Simulation summary

[LAK on r2SCAN geometries] amorphous oxide with a metal composition of In:Ga:Zn = 10:1:1, O atom (bonded to 3 In and 1 Ga at 1.89 to 2.23 Å), non-defective cell, melt-quench realization 2 (remark: such values missed their lab check; a learned potential made the glass; the sign means little, as η is near 1): C_Q(¹⁷O) = -1.64 MHz
[ωB97X-D3(BJ)] gaseous GeH2(SiH3)⁻, singlet, anion of: dihydrido(silyl)germanium: net atomic charge of germanium in the Hirshfeld scheme = -0.36 e, q_Hirshfeld of each terminal H on the central Ge = -0.14 e, Hirshfeld group charge q(silyl) = -0.35 e
[GGA-PBEsol] wurtzite-type ZnO, (0001) film, equibiaxial strain 0% (tensile positive) (remark: not checked against measurements): lattice constant a = 3.229 angstrom, unit-cell edge c = 5.214 angstrom
[rev-vdW-DF2] SiCl2OCH3 adsorbed on the (10-12) facet of TaSi2 with Si as the terminating layer (remark: this method missed its lab check): formation energy, gas references CH4, H2O, SiH4, HCl and H2 = -2.70 eV
[r²SCAN] amorphous oxide with a metal composition of In:Ga:Zn = 4:2:3, 13 O atoms (those within 4 Å of the defect) at an O vacancy (charge +2; the missing O was bonded to 2 In, 1 Ga and 1 Zn; nearest metals Zn at 2.0 Å, In at 2.3 Å, In at 2.4 Å, Ga at 2.5 Å and Ga at 2.7 Å) (remark: not checked against measurements; a learned potential made the glass; without the cell's charged background, about 0.2 eV higher per unit of positive charge): average initial-state O 1s core-level binding energy shift relative to the same atoms in the defect-free structure = 0.20 eV
[HSE] alpha-Al2O3 [R-3c], Zr on Al's site, charge 0, spin 1/2, about C1 symmetry, nucleus: Al with 6 O at 1.83 to 1.98 Å, 3.64 Å from the atom with the most spin: aluminum-27 nuclear quadrupole coupling eQV_zz/h = -3.16 MHz, η = 0.82, net spin within the atom's Voronoi cell = 0.004 electrons, spin-up minus spin-down s occupation in the atom's PAW sphere = 0.002 electrons, PAW-sphere p spin population of the atom = 0.001 electrons, d-projected spin magnetization within the atom's PAW sphere = 0.001 electrons
[GGA-PBEsol] tetragonal (P42/nmc) ZrO2 with Si on 6.25% of the cation sites, clamped to the polar phase's (001) plane at -1% biaxial strain, in its own lowest orientation, one quasi-random Zr30Si2O64 cell (remark: not checked against measurements; the tetragonal cell is distorted, and is tetragonal only on average): tr(ε∞)/3 = 5.39
[r²SCAN] chlorine substituting for oxygen in amorphous indium gallium zinc oxide (In:Ga:Zn = 1:1:4), O site with original O–Zn bond lengths of 1.94, 1.99, 2.01 and 2.02 Å, EF at the CBM, referenced to ½Cl2 and ½O2 (remark: a learned potential made the glass; not checked against measurements; one site in one model; may include the glass's own relaxation): E_f (q = +1) = 0.49 eV
[HSE06//r2SCAN+rVV10] (0001) surface of β-Si3N4 bearing 6.0 OH and 6.0 NH per nm², after 4.0 OH per nm² were replaced by F, 1.50 nm² supercell (remark: the starting surface has a lower form): energy of the highest occupied electronic state in the slab's upper half, with the vacuum level at zero = -7.06 eV, LUMO level of the upper half of the slab relative to vacuum = -1.00 eV
[transition-state theory on PBEsol] one adsorbed iridium atom on the (110) surface of Ir (remark: the same calculation in r2SCAN+rVV10 missed its lab check on barriers): jump rate per path along the easiest diffusion direction at 25 °C = 6.8e-07 s⁻¹, jump rate per path along the easiest diffusion direction at 100 °C = 0.0030 s⁻¹, jump rate per path along the easiest diffusion direction at 250 °C = 44 s⁻¹, jump rate per path along the easiest diffusion direction at 400 °C = 9000 s⁻¹
[r²SCAN] amorphous oxide with a metal composition of In:Ga:Zn = 3:1:1, O atom (bonded to 2 In, 1 Ga and 1 Zn; 3.16 Å from the defect) at interstitial H (charge -1; as a hydroxyl; nearest metals Zn at 2.3 Å, Zn at 2.4 Å, Ga at 2.5 Å, Ga at 2.6 Å and In at 2.6 Å) (remark: such values missed their lab check; a learned potential made the glass; it may ionize in a larger cell; metals trap two of the electrons, and in HSE06 such forms are almost never as stable as charge +1): C_Q(¹⁷O) = -2.12 MHz, quadrupole asymmetry parameter η = 0.79
[TASK] threefold-coordinated Si atom with one dangling bond and three N neighbours, near the interface between Si3N4 and the polar faces of GaN, 5.1 Å into amorphous Si3N4 from interface 2 (N face, (000-1), of GaN) (remark: one site in one model; the same calculation in HSE06 missed its lab check): E(+1/0) − EV, with EV of GaN = 1.19 eV
[HSE06 (partly with r2SCAN force constants) + T-matrix and Boltzmann transport] zinc-blende indium phosphide, Ga incorporated on the In sublattice (GaIn), 1e20 neutral defects per cm³ at 300 K, in the relaxation time approximation (remark: the same calculation in r2SCAN missed its lab check): 50% accumulation frequency of the lattice thermal conductivity = 1.4 THz, MFP below which phonons contribute 50% of the lattice thermal conductivity = 640 nm
[rev-vdW-DF2] adsorbed MoO2Cl2 on β-phase Mo2N(001) with a mixed Mo–N termination: ΔE_ZPE upon adsorption = 0.03 eV, net QTAIM charge on the adsorbate = -1.57 e, ΔΦ (after minus before adsorption) at one adsorbate per 1.08 nm² = 0.55 eV, upper end of the adsorbate's harmonic vibrational spectrum = 698 1/cm
[ωB97M-V//ωB97X-D3(BJ)] gaseous CrCl, name: chromium monochloride: Cr 3d character of the orbital vacated on vertical ionization = 52 %, Cr 4s character of the orbital vacated on vertical ionization = 39 %, Cl 3p character of the orbital vacated on vertical ionization = 5 %, r_rms (ionized orbital, vertical ionization) = 1.4 angstrom
[transition-state theory on HSE06-D3(BJ)//r2SCAN+rVV10 with a ωB97M-V cluster correction] H-terminated Si(100)-(2×1) (one H per dimer atom), etch step (*Si)2(*SiH)SiBr + HF(g) → (*Si)2SiBrF + *SiH2 (HF breaking the Si-Si dimer bond), cell area 1.18 nm² (remark: r2SCAN+rVV10 missed its lab check on barriers): log10 of the reaction rate per free site in s⁻¹ from the gas phase at 1 Torr and 25 °C = -22.2, log10 of the reaction rate per free site in s⁻¹ from the gas phase at 1 Torr and 250 °C = -11.3, log10 of the reaction rate per free site in s⁻¹ from the gas phase at 1 Torr and 600 °C = -5.4, log₁₀[k(25 °C)/s⁻¹] for reaction from the adsorbed complex = -16.9, log₁₀[k(250 °C)/s⁻¹] for reaction from the adsorbed complex = -4.3
[a collision-limit estimate on PBE0-D3(BJ)] gas-phase reaction Zr(CH2tBu)Cl3 → ZrCl3 + CH2tBu (remark: not checked against measurements): upper bound on log10(k∞/s⁻¹) at 200 °C = -10.8, upper bound on log10(k∞/s⁻¹) at 300 °C = -5.5, upper bound on log10(k∞/s⁻¹) at 400 °C = -1.7
[transition-state theory on rev-vdW-DF2//r2SCAN+rVV10] dried amorphous SiO2 with 1.4 × 10¹⁴ free OH/cm² and strained, exposed surface Si, reaction C4H9S* → C4H8 + SH* at a full inhibitor layer of butanethiol (bound by BuSH → C4H9S* + H*; 0.7 per nm²), surface cell area 1.45 nm² (remark: r2SCAN+rVV10 missed its lab check on layers' densities and losses; one patch of a glass that a learned potential made; the slab has a lower form): Arrhenius activation energy of the forward reaction at 250 °C = 2.19 eV, log10 k_fwd (k_fwd in s⁻¹) at 250 °C = -6.7, log10 of the rate constant of the reverse reaction in s⁻¹ at 250 °C = -1.8
[HSE06 on r2SCAN geometries] InGaZnO4 in the amorphous phase, O atom (bonded to 1 Ga and 3 Zn; 2.74 Å from the defect) at an O vacancy holding one H (charge +1; as H on metal; the missing O was bonded to 2 In and 2 Zn; nearest metals Zn at 1.9 Å, In at 2.0 Å, In at 2.4 Å, Zn at 2.5 Å and Zn at 3.8 Å) (remark: such values missed their lab check; a learned potential made the glass; the sign means little, as η is near 1): C_Q(¹⁷O) = 3.78 MHz
[ωB97M-V//ωB97X-D3(BJ)] the gas-phase dissociation SeH⁺ → Se⁺ + H (remark: not checked against measurements): D(0 K) = 3.13 eV
[r2SCAN+rVV10 on r2SCAN geometries] a-SiO2 with one OH per six Si and one extra Li atom, Fermi level at the middle of the band gap (remark: not checked against measurements; the glass is a bond-switching model): thermodynamically stable charge state = 1 e
[r2SCAN+rVV10] cerium-alloyed ZrO2 in the tetragonal P42/nmc structure with the solute occupying 12.5% of cation positions and filling one by one the adjacent cation layers stacked along the a axis of the polar cell, σ = 0, Zr28Ce4O64 supercell (remark: not checked against measurements): theoretical band gap (counting any defect levels) = 2.57 eV
[r2SCAN ΔSCF on r2SCAN+rVV10 geometries] amorphous HfO2 bearing 6.7 OH groups per square nanometer, surface Hf atom (bonded to 6 O, and to N of the adsorbate; 3.1 Å below the adsorbate-free surface's top heavy atom) beside intact adsorbed benzotriazole, areal coverage of 0.84 per square nanometer (remark: its lab check passed, but had no case like this; one small patch, and a learned potential made the glass; less sure for a transition metal in a compound): Hf 4f7/2 core-level shift with respect to the substrate line = 0.32 eV, initial-state term of ΔEB(Hf 4f7/2) relative to the substrate line = 0.20 eV, final-state contribution to the Hf 4f7/2 core-level shift relative to the substrate peak = 0.12 eV
[r2SCAN+rVV10] bare W(110), surface W atom (bonded to 10 W, and to Si of the adsorbate; level with the adsorbate-free surface's top heavy atom) beside the adsorbed product of the step SiMe3(NMe2) → SiMe3* + NMe2*, coverage 0.88 per nm² (remark: the product may have lower forms): min. W-W bond distance = 2.67 angstrom, maximum bond distance r_max(W–W) = 3.19 angstrom, d(W–Si_ads) = 2.62 angstrom
[transition-state theory on ωB97M-V//r2SCAN+rVV10] amorphous Ta2O5 with 4.7 OH per nm², reaction O-H* + Hf(NEtMe)4 → O-Hf(NEtMe)3* + HNEtMe (Hf(NEtMe)4 = tetrakis(ethylmethylamido)hafnium), 1.27 nm² cell, gas at 10 Pa (remark: r2SCAN+rVV10 missed its lab check on sticking probabilities; an upper limit; no saddle was found; one patch of a glass that a learned potential made; the slab has a lower form): log10 of the reactive sticking coefficient at 250 °C = 0.0
[RPBE//r2SCAN+rVV10] (100)-oriented β-ZrF4 surface, reaction Zr(CH3)3* + F* + CH4(g) → Zr(CH3)4* + HF(g) at a top Zr atom (originally bonded to 6 F), 1.54 nm² supercell (remark: not checked against measurements): reaction energy ΔE for taking up the ligand = 3.15 eV
[LAK on r2SCAN geometries] amorphous Ga2O3, Ga atom (neighbours O at 1.89, 1.90, 2.00, 2.01 and 2.06 Å; nearest metal Ga at 2.96 Å; 2.02 Å from the defect) at an O vacancy (charge +1; the missing O was bonded to 3 Ga; nearest metals Ga at 1.7 Å, Ga at 1.9 Å, Ga at 2.0 Å, Ga at 3.1 Å and Ga at 3.4 Å) (remark: not checked against measurements; a learned potential made the glass; the isotropic part lacks core polarization; this form is never the stable one in HSE06): isotropic ⁶⁹Ga hyperfine interaction A_iso = 108 MHz, principal hyperfine parameter Aii(⁶⁹Ga), smallest by absolute value = 100 MHz, intermediate-magnitude principal component of the gallium-69 hyperfine interaction = 100 MHz, largest-magnitude ⁶⁹Ga A-tensor principal component = 123 MHz
[r2SCAN+rVV10] t-Hf0.5Zr0.5O2 (P42/nmc), film constrained in plane to the (011) net of the polar phase, biaxially strained by +1%, own lowest-energy orientation, alloy modeled by one Hf16Zr16O64 SQS: mean BEC of Hf = 5.28 e, mean BEC of Zr = 5.37 e, mean BEC of O = -2.66 e
[r2SCAN+rVV10] N2 on Ru(0001) precovered with 0.25 ML O in hcp sites, (2×2) cell, non-dissociative adsorption, θ = 0.99 nm⁻²: net atoms-in-molecules (Bader) charge on the adsorbate = -0.18 e, change in work function on adsorption (ΔΦ) = 0.03 eV
[rev-vdW-DF2] Co(CH3)Cl/CoAl(110) with mixed Al/Co termination: net QTAIM charge on the adsorbate = -1.16 e, ΔΦ (after minus before adsorption) at one adsorbate per 0.91 nm² = -0.15 eV, upper end of the adsorbate's harmonic vibrational spectrum = 2997 1/cm
[rev-vdW-DF2 with spin-orbit coupling] a 3-layer stack of H-MoTe2 in AbA BcB CaC stacking, sites lettered from the bottom, anions in capitals, doped by two symmetric gates, carriers at 300 K, atoms held fixed (remark: not checked against measurements): fraction of the added charge held by layer 1 from the bottom with the stack doped to 3×10¹³ holes per cm² = 0.25, fraction of the added charge held by layer 2 from the bottom with the stack doped to 3×10¹³ holes per cm² = 0.24, fraction of the added charge held by layer 3 from the bottom with the stack doped to 3×10¹³ holes per cm² = 0.51, fraction of the added charge held by layer 1 from the bottom with the stack doped to 1×10¹³ holes per cm² = 0.11, fraction of the added charge held by layer 2 from the bottom with the stack doped to 1×10¹³ holes per cm² = 0.26, fraction of the added charge held by layer 3 from the bottom with the stack doped to 1×10¹³ holes per cm² = 0.63
[rev-vdW-DF2] surface reaction CH2CCCHCHC_ads → CHCCCHCHC_ads + H_ads on IrAl(110), Al/Ir termination: length of the breaking C-H bond in the transition state = 1.48 angstrom, modulus of the imaginary harmonic frequency of the transition structure on a rigid slab = 728 1/cm, transition-state net Bader charge of the adsorbate = -1.99 e, ΔZPE‡ (forward) = -0.21 eV